DFT results

Crystal & Symmetry & System & Method & Remark & net magnetic moment μ [μB per atom] \\
\hline
(110)-oriented Sc$_3$HfCu$_2$ surface & P4mm & 6.7 Å thick layer & DFT (PBEsol) & - & 0.00 \\
Co$_4$Pt$_5$Ni & P4/mmm & - & r2SCAN meta-GGA & - & 1.11 \\
(110)-oriented PtNi$_8$ surface & I4/mmm & 10.6 Å thick layer & DFT (PBEsol) & - & 0.65 \\
(110)-oriented FeCo$_4$ surface & I4/m & 13.2 Å thick layer & DFT (PBEsol) & - & 1.93 \\
(001)-oriented HfCrAl$_4$ surface & Pmma & 19.7 Å thick layer & HSE06 hybrid DFT & - & 0.44 \\
Fe$_6$PdPt$_3$Ni$_4$ & P1 & - & DFT (PBEsol) & - & 1.45 \\
PdNi & - & (11-20) surface slab, thickness: approx. 8 Å & GAM & - & 0.52 \\
YCo2Zn & R3m & - & HSE06 hybrid DFT & - & 0.76 \\
Li2UN2 & P-3m1 & - & r²SCAN+SOC & - & 0.38 \\
ScTiCo$_2$ & Fm-3m & - & r2SCAN meta-GGA & doubtful & 0.26 \\
NiV$_2$O$_6$ & Amm2 & - & r²SCAN+rVV10 & - & 0.22 \\
Zr2Ti2CrN5 & I4mm & (110) surface, 6.6 Å film & DFT (PBEsol) & not the ground state & 0.27 \\
Mn4FePtNi4 & P4/m & (110) surface, 9.4 Å film & r2SCAN meta-GGA & - & 2.31 \\
CeIr$_2$Ge$_2$ & P4/nmm & - & EV93 & - & 0.13 \\
VPd$_5$ & Cmmm & - & MS-PBEl & - & 0.23 \\
HfTaMn2 & P4/mmm & - & DFT-LDA & - & 0.00 \\
YFePdSi2 & I-4m2 & (100) surface, 7.9 Å film & HISS & - & 0.47 \\
Co4CuGa5 & P4/mmm & (110) surface, 6.0 Å film & HSE06 hybrid DFT & - & 0.69 \\
Na$_3$Li$_2$RuO$_4$ & C2 & - & HSE06 hybrid DFT & - & 0.30 \\
HfFeRhAl & - & (110) surface slab, thickness: approx. 9 Å & HSE06 hybrid DFT & - & 0.27 \\
CoAuAgSn$_2$ & P3m1 & - & DFT-LDA & - & 0.00 \\
RbCeSe$_2$ & R-3m & - & HSE06 hybrid DFT & - & 0.25 \\
Fe$_2$Ge & - & (110) surface slab, thickness: approx. 11 Å & r2SCAN meta-GGA & - & 1.71 \\
Ti$_3$Sn & - & (110) surface slab, ≈10 Å thick, Sn → Pb substitution at the outermost Sn sites & DFT (PBEsol) & - & 0.15 \\
MnFe2Ni & P4mm & - & HISS & - & 2.50 \\
VGaO3 & Cmcm & (010) surface, 18.1 Å film & HSE06 hybrid DFT & not the ground state & 0.40 \\
CrIr3 & Pm-3m & (311) surface, 6.8 Å film & r²SCAN+rVV10 & - & 0.55 \\
(110)-oriented MnRh$_2$Ga surface & Fm-3m & 6.3 Å thick layer & HISS & - & 1.29 \\
(110)-oriented FeCoPt$_4$Ni$_4$ surface & P4mm & 7.5 Å thick layer & r2SCAN meta-GGA & - & 1.02 \\
(110)-oriented Pt$_3$PdNi$_4$ surface & P4mm & 5.7 Å thick layer & r2SCAN meta-GGA & - & 0.67 \\
VPt3 & P21/m & (001) surface, 8.9 Å film & DFT (PBEsol) & - & 0.09 \\
BaLu$_2$NiO$_5$ & Immm & - & r2SCAN meta-GGA & - & 0.22 \\